m-zirconium oxide, defect pair of Ge at the Zr position and Sr at the Zr position, charge -1, spin 1/2, about C1 symmetry, nucleus: Zr with 7 O at 2.00 to 2.36 Å, 2.15 Å from the atom with the most spin / HSE06 (remark: this charge is never the stable one) / quadrupole coupling eQVzz/h of ⁹¹Zr -43.6 MHz / field-gradient asymmetry η 0.77 / net spin on the atom (in its Voronoi cell) -0.017 electrons / net s spin on the atom (in its PAW sphere) -0.003 electrons / net p spin on the atom (in its PAW sphere) -0.001 electrons / net d spin on the atom (in its PAW sphere) -0.013 electrons